When WMoGe4 (space group P4/mmm) is calculated with DFT (PBEsol), the resistivity times mean free path, ρλ (along c) is 21.18 10⁻¹⁶ Ω m². When Li3In2 (space group R-3m) is calculated with DFT (PBEsol), the resistivity times mean free path, ρλ (along c) is 22.80 10⁻¹⁶ Ω m². When InBP2 (space group R-3m) is calculated with DFT (PBEsol) (remark: doubtful), the resistivity times mean free path, ρλ (along c) is 6.488 10⁻¹⁶ Ω m². When dinickel boride (Ni2B) (space group I4/mcm, No. 140) is calculated with DFT (PBEsol), the resistivity times mean free path, ρλ (along c) is 5.903 10⁻¹⁶ Ω m². We ran DFT (PBEsol) on phi-AgIn2 (space group I4/mcm) and found that its resistivity times mean free path, ρλ (along c) is 10.18 10⁻¹⁶ Ω m². When MoVHfC2 (space group R3m, No. 160) (lattice fixed to that of TiVMoC2) is calculated with r2SCAN meta-GGA, the resistivity times mean free path, ρλ (along c) is 15.36 10⁻¹⁶ Ω m². We ran optB86b-vdW on CsCl-type AlIr (biaxially strained by -1% in the (001) plane) and found that its resistivity times mean free path, ρλ (along c) is 12.89 10⁻¹⁶ Ω m², its energy relative to the unstrained cell is 2.611 meV/atom and its mean in-plane stress, positive in tension is -2.182 GPa. When AlB2-type titanium diboride (biaxially strained by -1.5% in the (0001) plane) is calculated with DFT (PBEsol), the resistivity times mean free path, ρλ (along c) is 26.80 10⁻¹⁶ Ω m², the energy relative to the unstrained cell is 8.369 meV/atom and the mean in-plane stress, positive in tension is -11.04 GPa.